compound; symmetry; system; theory; result
L12 Pt3Ge; Pm-3m; -; DFT-PBEsol; spin polarisation of the current, negative for the minority spin 0.0 %
AlBeF5; Cmc21; -; r2SCAN+rVV10; volume 11.9 Å³ per atom
AsIn3Se3; Pmm2; -; DFT-HSE06; calculated least direct gap 1.01 eV
BiNa2Sn; P4/mmm; -; r2SCAN+rVV10; "density 5.84 g/cm³; energy above competing phases 45 meV/atom; cohesive energy 2.37 eV/atom; states at Fermi level 0.41 per eV per atom"
Ba2Cd3MnSb4; P3m1; -; DFT-HSE06; calculated least direct gap 0.71 eV
Cd2Sr3; P4/mbm; -; DFT-r2SCAN; net moment 0.00 μB per atom
HgISSc; Pmmn; -; r2SCAN+D4; density 5.43 g/cm³
B4CaMg3; P-6m2; wavelength: 633, thickness: 10; PBEsol, from the optical spectrum; plasma energy of the free electrons 4.51 eV
LiMn2Ni2P12; P21/m; -; DFT-r2SCAN; "largest atomic moment 1.04 μB; magnetisation 0.05 T; size of the spin polarisation at Fermi level 80 %"
BaHLiS; P4/nmm; -; DFT-r2SCAN; volume 19.8 Å³ per atom
Cd3In; Pm-3m; -; r2SCAN+rVV10; "spin polarisation of the current, negative for the minority spin 0.0 %; root-mean-square Fermi velocity 15.83 10⁵ m/s; lowest plasma frequency of any direction 9.67 eV; resistivity times mean free path 8.5 10⁻¹⁶ Ω m²; resistivity times mean free path, along the best axis 8.5 10⁻¹⁶ Ω m²; resistivity times mean free path, along the worst axis 8.5 10⁻¹⁶ Ω m²"
Ba2H2Te; P-3m1; -; r2SCAN+rVV10; energy of formation -1.17 eV per atom
Ga2Li; P6/mmm; -; DFT-PBE; energy of formation -0.23 eV per atom
actinium oxybromide; P4/nmm; -; DFT-HSE06; calculated band gap 5.46 eV
Fe3GaN; R-3m; -; DFT-r2SCAN; "largest atomic moment 2.22 μB; magnetisation 0.00 T; size of the spin polarisation at Fermi level 0.0 %; lead of parallel spins over the best other order -14 meV per magnetic atom"
LiRaCl3; Pm-3m; -; DFT-r2SCAN; "density 4.71 g/cm³; energy above competing phases 19 meV/atom; cohesive energy 3.93 eV/atom"
Ac7Cs4Na3O14; R3m; -; DFT-r2SCAN; static permittivity 20.1
AlSiTeY; P3m1; -; DFT-HSE06; calculated band gap 0.35 eV
GaLiSn; P-6m2; -; DFT-r2SCAN; "density 5.17 g/cm³; cohesive energy 2.83 eV/atom; states at Fermi level 0.09 per eV per atom"
ClCrSe; Pmmn; -; DFT-r2SCAN; volume 22.6 Å³ per atom
Nd3Gd(BO3)4; Pm; -; DFT-PBEsol; "mean linear thermal expansion at 300 K in the full quasi-harmonic approximation by PBEsol 15.9 10⁻⁶/K; share of the positive part of the expansion at 300 K that modes with a negative Grüneisen parameter cancel, by PBEsol 0.0 %"
KScTe2; R-3m; -; DFT-PBEsol; "electronic permittivity 8.54; lowest optical vibration at Γ 93 cm⁻¹; highest vibration at Γ, with the longitudinal shift 245 cm⁻¹; largest principal Born charge of Sc 4.74 e; largest principal refractive index 3.15"
P3RaW3; P63/m; -; DFT-r2SCAN; root-mean-square Fermi velocity 2.00 10⁵ m/s
Cu3SbSe4; I-42m; -; DFT-r2SCAN; phonon-limited resistivity at 300 K along the best direction in r2SCAN 66.68 μΩ cm